{"compound": "Ac", "system": "(110) film, about 10 Å thick, with Y for the outermost Ac", "method": "r²SCAN", "density of states within about 0.2 eV of the Fermi level [states/eV per atom]": 1.610}
{"compound": "tetragonal ordered Hf₀.₂₅Ti₀.₇₅N", "space_group": "P4/mmm, No. 123", "system": "neutral hafnium vacancy, 32-atom cell, chemical potentials of the pure elements", "method": "GGA-PBEsol", "remark": "doubtful", "formation energy [eV]": 3.8}
{"compound": "cubic InLi₃(110) slab", "space_group": "Fm3̄m, No. 225", "system": "7.0 Å slab", "method": "RPBE", "remark": "doubtful: it includes the strain energy of another functional's geometry", "surface energy [J/m2]": 0.6}
{"compound": "orthorhombic nickel monogermanide(001) slab", "system": "5.8 Å slab", "method": "LDA", "remark": "doubtful: it includes the strain energy of another functional's geometry", "surface energy [J/m2]": 1.7}